First-principles data

With r2SCAN+D3(BJ)-ATM, we obtain for a 2D sheet of O4Sn3Zn (I4mm) (2 monolayers) (remark: doubtful) a CBM depth below vacuum of 3.67 eV.
Measurements on SiO2 (amorphous) find an electron affinity of 0.9 eV (298 K). With PBE0@PBE, we obtain for a (001) slab of moganite (silicon(IV) oxide) (C2/c) (13.7 Å thick layer) a CBM depth below vacuum of 3.70 eV.
Calculations on O substituting for F in LiF (Fm-3m) (1 in 16) with DFT-PBEsol yield a cell spin magnetic moment of 0.999 μB and a maximum local spin moment of 0.666 μB.
With DFT-PBEsol, we obtain for a (100)-oriented GeHfSiZr surface (Pmn2_1) (5.7 Å thick layer) an electron work function of 3.82 eV.
Calculations on a 2D sheet of HfSSe (R3m) (3 monolayers) with PBE0@PBE yield a calculated minimum direct energy gap of 2.394 eV.
With PET-OMat-S+D3(BJ) (machine-learned potential), we obtain for a 2D sheet of Pt3S8Sn (P-3m1) (1 ML) a formation energy from the elements of -0.39 eV per atom.
Calculations on MoSe2Te2W (Pm) with PET-MAD-S 1.6 (machine-learned potential) (remark: doubtful: it includes the strain energy of another functional's geometry) yield a formation energy from the elements of -0.41 eV per atom.
Calculations on NbSTe (R3m) with rev-vdW-DF2 yield a formation energy from the elements of -0.79 eV per atom.
With r2SCAN+rVV10, we obtain for a 2D sheet of manganic chloride (P3_212) (2 monolayers) (remark: not the ground state) an ionization potential (IP) of 6.98 eV.
With HSE06@PBE, we obtain for a (110)-oriented antifluorite sodium monosulfide surface (Fm-3m) (11.6 Å thick layer) a CBM depth below vacuum of 2.20 eV.
Calculations on a neutral tungsten vacancy defect (Vac_W) (site 1 of 2) in sodium lanthanum double tungstate (C2) (24-atom supercell) with DFT-r2SCAN yield a cell spin magnetic moment of 2 μB and a maximum local spin moment of 0.432 μB.
With DFT-PBEsol, we obtain for C4Hf3Ti (P4/mmm) an elastic tensor component C33 of 541.2 GPa and an elastic tensor component C44 of 171.2 GPa.
Calculations on Ga substituting for Mg in wurtzite MgTe (P63mc) (25% Ga) with PW91 yield a calculated E_LUMO − E_HOMO of 0.000 eV.
With SevenNet-l3i5 (machine-learned potential), we obtain for NbO4V (P-42_1m) a Hill shear modulus of 41.74 GPa, a polycrystalline Young's modulus (Hill) of 117.2 GPa, an elastic tensor component C11 of 254.8 GPa, an elastic tensor component C12 of 183.3 GPa, an elastic tensor component C13 of 158.1 GPa and an elastic tensor component C33 of 340.9 GPa.
Calculations on a 2D sheet of Hf3S8Zr (P-3m1) (2 monolayers) with WC yield an electron band mass of 0.42 mₑ.
With DFT-PBE, we obtain for GeO8Si3 (C2/m) an average distance between Si and its 6 nearest neighbours of 1.811 Å.
Measurements on bulk LiNbO3 (R3c) find a smallest direct gap of 4.0 eV (single crystal, 298 K, direct transition). With DFT-PBE, we obtain for the (11-20) surface of ferroelectric LiNbO3 (R3c) (7.7 Å film) a calculated minimum direct energy gap of 2.633 eV.
With DFT-r2SCAN, we obtain for the (110) surface of NiAgCu2 (P4mm) (5.7 Å film) an electronic DOS in a window of about ±0.2 eV centered on the Fermi energy of 0.646 states/eV per atom.
With MACE-MPA-0 (machine-learned potential), we obtain for Y3NiPd2Al3 (P-6) a Hill shear modulus of 33.44 GPa, a polycrystalline Young's modulus (Hill) of 88.26 GPa, a largest normal-mode wavenumber at the simulation cell's Brillouin-zone center of 260.6 cm⁻¹, an enthalpy of mixing ΔH_mix from the P-62m end members YNiAl and YPdAl of 14.65 meV/atom, a VRH Poisson's ratio of 0.320 and a v_L (polycrystal) of 4.676 km s⁻¹.
Calculations on a (100)-oriented Al5As4P surface (I-4) (17.8 Å thick layer) with DFT-PBEsol yield a CBM depth below vacuum of 4.46 eV.
With DFT-r2SCAN, we obtain for a (100)-oriented thorium oxide selenide surface (P4/nmm) (4.0 Å thick layer) a ⟨d_NN⟩ of 2.536 Å, an extent of the slab's atomic coordinates along the surface normal of 3.230 Å and a shortest interatomic distance of 2.324 Å.
Calculations on iron incorporated on the molybdenum sublattice (Fe_Mo) (site 1 of 2) in Mo3S8W (Imm2) (1/6 substitution) with SevenNet-0+D3(BJ) (machine-learned potential) yield a substitution energy of 2.32 eV.
Calculations on a (110)-oriented AlAs3GaIn surface (C222_1) (16.5 Å thick layer) with DFT-r2SCAN yield an ionization potential (IP) of 4.85 eV.
Calculations on a (101)-oriented copper monoxide surface (P4_2/mmc) (5.0 Å thick layer) with DFT-PBEsol yield a surface energy σ of 0.61 J m⁻².
With PBE0@PBE, we obtain for a (010)-oriented Al2GaIn3N6 surface (Cm) (10.0 Å thick layer) a CBM depth below vacuum of 3.94 eV.
Calculations on a neutral molybdenum vacancy defect (Vac_Mo) (next to 6 S) in MoSSe (P-6m2) (24-atom supercell) with r2SCAN+rVV10 (remark: doubtful: the moment doesn't fit the electron count, so bands are partly filled on this k-mesh) yield a cell spin magnetic moment of 2.715 μB and a maximum local spin moment of 0.226 μB.
With DFT (LDA), we obtain for a (100)-oriented AsSiTa surface (P4/nmm) (8.8 Å thick layer) an electronic DOS in a window of about ±0.2 eV centered on the Fermi energy of 0.513 states/eV per atom.
Calculations on a (010)-oriented bismuth antimonide surface (P2_1/m) (4.5 Å thick layer) with rVV10 (remark: doubtful: it includes the strain energy of another functional's geometry) yield a surface energy σ of 0.40 J m⁻².
With DFT (LDA), we obtain for a (110)-oriented CN4Zr5 surface (I4/mmm) (6.9 Å thick layer) (remark: doubtful: it includes the strain energy of another functional's geometry) a surface energy σ of 1.86 J m⁻².
With DFT (LDA), we obtain for a (10-10)-oriented In3Ni2 surface (P-3m1) (11.3 Å thick layer) an electron work function of 4.48 eV.
With DFT-PBE, we obtain for GeHf3Rh3Si2 (P-6) a formation energy from the elements of -0.99 eV per atom.
With DFT-PBE, we obtain for a (0001)-oriented trigonal tellurium surface (17.9 Å thick layer) (remark: doubtful) a ⟨d_NN⟩ of 2.952 Å and a shortest interatomic distance of 2.907 Å.